DFT results

Crystal, Space group, System, Functional, Remark, Specific surface energy [J/m2]
TiCu2Al(110) slab, No. 225, thickness t = 6.3 Å, r2SCAN+D3(BJ), -, 2.39
Ti4Co5Ag, P4/mmm, "(110) surface, 8.4 Å film", r2SCAN, -, 1.96
Sc3Au2Cu(110) slab, No. 123, thickness t = 11.7 Å, BLYP, doubtful: it includes the strain energy of another functional's geometry, 1.04
Ta2PtPd4(100) slab, No. 12, thickness t = 13.3 Å, r2SCAN+rVV10+SOC, doubtful: it includes the strain energy of another functional's geometry, 2.60
CrIr(11-20) slab, No. 187, thickness t = 4.0 Å, r2SCAN, "doubtful: the cells may be in different spin or electronic states, so their differences needn't come from the stated change", 2.59
Hf2Al, I4/mcm, "(100) surface, 10.1 Å film", HSE06, doubtful: it includes the strain energy of another functional's geometry, 2.20
MgZr2N, R3m, "(11-20) surface, 6.5 Å film", r2SCAN+rVV10, -, 1.85
MgLaPd4In2(11-20) slab, No. 166, thickness t = 4.5 Å, LDA, doubtful: it includes the strain energy of another functional's geometry, 1.20
hafnium mononitride (HfN), No. 194, "(10-10)-oriented surface, thickness t = 8.1 Å", r2SCAN, -, 2.20
In2AlN3(10-10) slab, No. 164, thickness t = 8.2 Å, SG4, doubtful: it includes the strain energy of another functional's geometry, 2.13
IrRhNi2Al4(11-20) slab, No. 166, thickness t = 6.2 Å, PBEsol, -, 1.76
Ca2CdO3, Immm, "(001) surface, 20.0 Å film", PBEsol, -, 1.52
MgTb(110) slab, No. 221, thickness t = 8.0 Å, LDA (VWN), doubtful: it includes the strain energy of another functional's geometry, 1.00
Sc2TeSe(11-20) slab, No. 187, thickness t = 3.9 Å, r2SCAN, -, 0.49
Ga4AlP3Sb2(010) slab, No. 8, thickness t = 4.0 Å, PBEsol, -, 0.57
TiNbMo4(010) slab, No. 65, thickness t = 14.3 Å, r2SCAN, -, 4.04
YInSe3(010) slab, No. 11, thickness t = 14.5 Å, r2SCAN, "doubtful: the cells may differ in a second way, such as a distortion that only some of them made, so their differences needn't come from the stated change", 0.51
CaTaNO2, I4/mcm, "(100) surface, 10.9 Å film", PBEsol, -, 1.24
Ba2ThCu2S5(010) slab, No. 12, thickness t = 8.1 Å, r2SCAN, -, 0.77
K2Pt(111) slab, No. 225, thickness t = 8.6 Å, PET-MAD-S 1.6 (machine-learned potential), -, 0.21
AuAsTe, C2/m, "(100) surface, 17.2 Å film", PET-OMat-S (machine-learned potential), -, 0.42
Ti2CuH2(100) slab, No. 139, thickness t = 6.2 Å, OFR2, doubtful: it includes the strain energy of another functional's geometry, 1.89
MgS2, Pa-3, "(110) surface, 8.6 Å film", r2SCAN, -, 0.84
Hf3Ru2Pd, P4/mmm, "(101) surface, 12.1 Å film", HSE06, doubtful: it includes the strain energy of another functional's geometry, 2.34
HfTiV2N4(11-20) slab, No. 160, thickness t = 4.5 Å, PBEsol, -, 2.64
SrHN(110) slab, No. 107, thickness t = 15.9 Å, r2SCAN+SOC, -, 0.28
Ag2HgSI2(100) slab, No. 36, thickness t = 6.8 Å, PET-OMAD-S (machine-learned potential), -, 0.13
K4OBr2, I4/mmm, "(100) surface, 7.7 Å film", r2SCAN+D4, -, 0.25
Co4PtNi4(110) slab, No. 139, thickness t = 21.2 Å, PET-OMat-S (machine-learned potential), -, 2.67
Ta5Mo2(0001) slab, No. 166, thickness t = 6.5 Å, r2SCAN, -, 3.58
Sc2TaNbGe2, P-4m2, "(001) surface, 22.1 Å film", MACE-MPA-0 (machine-learned potential), -, 1.08
Ba2LaAg6(10-10) slab, No. 191, thickness t = 21.6 Å, MACE-MPA-0 (machine-learned potential), -, 0.57